{"formula": "monoclinic Sr4Zn2SiSb3(100)", "sg": "No. 8", "xc": "PET-MAD (on structures that it relaxed, not DFT)", "NH3 dissociation barrier starting from the gas-phase molecule, with energies and relaxed structures from a machine-learned interatomic potential [eV]": 0.35, "ΔE‡(NH3* dissociation, MLIP//MLIP) [eV]": 1.06}
{"formula": "hexagonal Er2CuP2(0001)", "sg": "No. 194", "xc": "PET-MAD (on structures that it relaxed, not DFT)", "NH3 dissociation barrier starting from the gas-phase molecule, with energies and relaxed structures from a machine-learned interatomic potential [eV]": 0.00, "ΔE‡(NH3* dissociation, MLIP//MLIP) [eV]": 0.50}
{"formula": "GdCu2", "sg": "Imma", "case": "(110) surface", "xc": "PET-MAD (on structures that it relaxed, not DFT)", "NH3 dissociation barrier starting from the gas-phase molecule, with energies and relaxed structures from a machine-learned interatomic potential [eV]": 0.00, "ΔE‡(NH3* dissociation, MLIP//MLIP) [eV]": 0.58}
{"formula": "tetragonal LaZrGe(001)", "sg": "No. 139", "xc": "PET-MAD (on structures that it relaxed, not DFT)", "NH3 dissociation barrier starting from the gas-phase molecule, with energies and relaxed structures from a machine-learned interatomic potential [eV]": 0.07, "ΔE‡(NH3* dissociation, MLIP//MLIP) [eV]": 0.71}
{"formula": "MgCu", "sg": "Pm-3m", "case": "(110) surface", "xc": "PET-MAD (on structures that it relaxed, not DFT)", "NH3 dissociation barrier starting from the gas-phase molecule, with energies and relaxed structures from a machine-learned interatomic potential [eV]": 0.55, "ΔE‡(NH3* dissociation, MLIP//MLIP) [eV]": 1.29}
{"formula": "tetragonal Ca2MgGe2(201)", "sg": "No. 127", "xc": "PET-MAD (on structures that it relaxed, not DFT)", "NH3 dissociation barrier starting from the gas-phase molecule, with energies and relaxed structures from a machine-learned interatomic potential [eV]": 0.13, "ΔE‡(NH3* dissociation, MLIP//MLIP) [eV]": 0.97}
{"formula": "tetragonal LaZrSn(001)", "sg": "No. 139", "xc": "PET-MAD, on structures that it relaxed and DFT didn't", "remark": "on (001), nearest to La and Sn", "NH3 dissociation barrier starting from the gas-phase molecule, with energies and relaxed structures from a machine-learned interatomic potential [eV]": 0.50, "ΔE‡(NH3* dissociation, MLIP//MLIP) [eV]": 1.05, "MLIP transition-state energy for NH3 dissociation on MLIP-relaxed structures [eV]": 0.50}
{"formula": "orthorhombic LaNiIn2(010)", "sg": "No. 63", "xc": "PET-MAD (on structures that it relaxed, not DFT)", "NH3 dissociation barrier starting from the gas-phase molecule, with energies and relaxed structures from a machine-learned interatomic potential [eV]": 0.00, "ΔE‡(NH3* dissociation, MLIP//MLIP) [eV]": 0.72}